Simulation summary

Cu2Se3 (Cmcm)
functional: rev-vdW-DF2
cell volume per atom: 21 Å3/atom

Ta2Mn (I4/mmm)
functional: AM05
cell volume per atom: 15 Å3/atom